First-principles data

We ran HSE06 on a learned potential's paths on interstitial magnesium diffusion in Mg5 Se4 Te1 (I-4m2) (ion charge: 2, path: the easiest) and found that its diffusion barrier is 0.22 eV.

When the gallium–vacancy pair moving on the tantalum sublattice in rock-salt TaC is calculated with r²SCAN (remark: The lowest form has the vacancy as far from the guest as the definition allows, so they may repel, and be kept together only by the definition), the E_mig for 3D diffusion is 4.63 eV and the energy of the highest saddle point for an impurity jump is 0.83 eV.